Calculated properties

## Zn2Sn2GeO8 [C2/m]
DFT (PBEsol) results
cell volume per atom: 13.1 Å³/atom

## Sc3Ru3Ge2Si [P-62m]
SevenNet-0 (machine-learned potential) results
cell volume per atom: 16.1 Å³/atom

## SrZrN2 [Imma]
DFT (PBEsol) results
cell volume per atom: 14.2 Å³/atom

## ordered GaP0.4As0.2Sb0.4 [Imm2]
MACE-MPA-0 (machine-learned potential) results
cell volume per atom: 24.7 Å³/atom

## TiTa5Pt2 [P-4m2]
HSE06 hybrid DFT results
cell volume per atom: 16.9 Å³/atom

## Ni8CuAu [C2/m]
HSE06 hybrid DFT results
remark: doubtful: the cell isn't fully relaxed
cell volume per atom: 12.2 Å³/atom

## Pb4ZnCdSn2Te8 [I4/mmm]
DFT (PBEsol) results
cell volume per atom: 30.9 Å³/atom

## MnNiP [P4/nmm]
DFT (PBEsol) results
cell volume per atom: 11.0 Å³/atom